rutile SnO2 [P42/mnm], In on Sn's site next to Sb on Sn's site, charge +1, spin 1/2, about Cs symmetry, nucleus: O with 2 Sn at 2.15 to 2.17 Å and 1 In at 2.28 Å, with the most spin by r2SCAN on HSE06 geometries (remark: in a test radical the isotropic part was over 25% off the all-electron value) → isotropic ¹⁷O hyperfine coupling a -73.7 MHz, axial ¹⁷O hyperfine coupling b (A∥ = a + 2b) -95.6 MHz
monoclinic HfO2 [P21/c], In on Hf's site next to Zr on Hf's site, charge +1, spin 1, about C1 symmetry, nucleus: O with 2 Hf at 2.07 to 2.10 Å and 1 In at 2.08 Å, 2.77 Å from the atom with the most spin by PBEsol on HSE06 geometries → isotropic ¹⁷O hyperfine coupling a -3.89 MHz, axial ¹⁷O hyperfine coupling b (A∥ = a + 2b) 4.40 MHz, quadrupole coupling eQVzz/h of ¹⁷O -1.84 MHz, net spin on the atom (in its Voronoi cell) 0.110 electrons
HfSiO4 [I41/amd], Si on Hf's site next to a vacancy of O, charge +1, spin 1/2, about Cs symmetry, nucleus: O with 1 Si at 1.63 Å and 2 Hf at 2.20 to 2.23 Å, 1.63 Å from the atom with the most spin by DD-PBE0 on HSE06 geometries (remark: this charge is never the stable one) → isotropic ¹⁷O hyperfine coupling a -68.0 MHz, axial ¹⁷O hyperfine coupling b (A∥ = a + 2b) -14.7 MHz, quadrupole coupling eQVzz/h of ¹⁷O 3.57 MHz, net spin on the atom (in its Voronoi cell) 0.093 electrons
anatase TiO2 [I41/amd, #141], F–Y defect pair (FO–YTi), charge +1, spin 1/2, about C2v symmetry, nucleus: O with 3 Ti at 1.92 to 1.99 Å, 2.69 Å from the atom with the most spin, mean of 4 alike by r2SCAN on HSE06 geometries (remark: a lower, rearranged state exists; in a test radical the isotropic part was over 25% off the all-electron value) → isotropic ¹⁷O hyperfine coupling a -11.8 MHz, axial ¹⁷O hyperfine coupling b (A∥ = a + 2b) -7.87 MHz
monoclinic ZrO2 [P21/c], Ga on Zr's site next to a vacancy of O, charge 0, spin 1/2, on the O site with 3 Zr at a mean 2.09 Å, about C1 symmetry, nucleus: O with 1 Ga at 2.01 Å and 2 Zr at 2.04 to 2.07 Å, 3.67 Å from the atom with the most spin by DD-PBE0 on HSE06 geometries (remark: this charge is never the stable one) → isotropic ¹⁷O hyperfine coupling a -20.9 MHz, axial ¹⁷O hyperfine coupling b (A∥ = a + 2b) -3.63 MHz, quadrupole coupling eQVzz/h of ¹⁷O -1.41 MHz, net spin on the atom (in its Voronoi cell) 0.043 electrons
α-quartz SiO2 [P3221], Hf on Si's site next to interstitial Li, charge 0, spin 1/2, about C2 symmetry, nucleus: O with 1 Si at 1.60 Å and 1 Hf at 1.94 Å, 1.94 Å from the atom with the most spin, mean of 2 alike by PBEsol on HSE06 geometries (remark: this charge is never the stable one) → isotropic ¹⁷O hyperfine coupling a -13.6 MHz, axial ¹⁷O hyperfine coupling b (A∥ = a + 2b) -1.02 MHz, quadrupole coupling eQVzz/h of ¹⁷O -2.38 MHz, net spin on the atom (in its Voronoi cell) 0.041 electrons
HfZrO4 [Pc, #7], Ga–H defect pair (Ga_Hf–H_i), polar orthorhombic phase, Hf and Zr in alternate (001) planes, charge +1, spin 1/2, about C1 symmetry, nucleus: O with 2 Hf at 2.10 to 2.18 Å, 1 Zr at 2.25 Å and 1 O at 2.27 Å, 2.27 Å from the atom with the most spin by PBEsol on HSE06 geometries (remark: a lower, rearranged state exists) → isotropic ¹⁷O hyperfine coupling a -37.3 MHz, axial ¹⁷O hyperfine coupling b (A∥ = a + 2b) -57.8 MHz, quadrupole coupling eQVzz/h of ¹⁷O -4.87 MHz, net spin on the atom (in its Voronoi cell) 0.370 electrons
monoclinic Ga2O3, Hf–Zn defect pair (HfGa–ZnGa), charge +1, spin 1/2, on the Ga site with 4 O at a mean 1.84 Å and the Ga site with 6 O at a mean 2.00 Å, about C1 symmetry, nucleus: O with 3 Ga at 1.87 to 2.03 Å, 2.38 Å from the atom with the most spin by DD-PBE0 on HSE06 geometries → isotropic ¹⁷O hyperfine coupling a -57.2 MHz, axial ¹⁷O hyperfine coupling b (A∥ = a + 2b) -42.3 MHz, quadrupole coupling eQVzz/h of ¹⁷O 0.98 MHz, net spin on the atom (in its Voronoi cell) 0.250 electrons